| compound | case | functional | remark | lower bound on the orders of magnitude by which uptake is faster on Ru(0001) than on SiO2 at 150 °C | lower bound on the orders of magnitude by which uptake is faster on Ru(0001) than on SiO2 at 250 °C | lower bound on the orders of magnitude by which uptake is faster on Ru(0001) than on SiO2 at 350 °C | maximum log10 ratio of uptake rates, Ru(0001) over SiO2, at 150 °C (upper bound) | maximum log10 ratio of uptake rates, Ru(0001) over SiO2, at 250 °C (upper bound) | maximum log10 ratio of uptake rates, Ru(0001) over SiO2, at 350 °C (upper bound) |
|---|---|---|---|---|---|---|---|---|---|
| pristine Ru(0001) compared to a-SiO2 with a surface OH density of 4.1 per nm² | initial uptake of Mo(C6H6)2 with no inhibitor, precursor supplied at 10 Pa | transition-state theory on optB88-vdW//r2SCAN+rVV10 (no better than guessing on published processes) | r2SCAN+rVV10 missed its lab check on sticking probabilities; first steps on ideal surfaces, not a film's selectivity; one patch of a glass that a learned potential made; the limits are for a further step that takes 1 s or no time; the slab has a lower form; this approach missed its lab check on selectivity; uptake on Ru(0001) may be too high; uptake on SiO2 may be too low | 0.0 | 0.5 | 1.0 | 3.4 | 6.2 | 8.1 |